{"formula": "ordered Ba0.5Sr0.5O", "sg": "#123", "xc": "DFT-HSE06", "remark": "doubtful: it includes the strain energy of another functional's geometry", "E_mix (ref. BaO and SrO, both Fm-3m) [meV atom⁻¹]": 46.01}
{"formula": "BaSr3O4", "sg": "Pm-3m", "xc": "AM05", "remark": "doubtful: it includes the strain energy of another functional's geometry", "E_mix (ref. BaO and SrO, both Fm-3m) [meV atom⁻¹]": 34.41}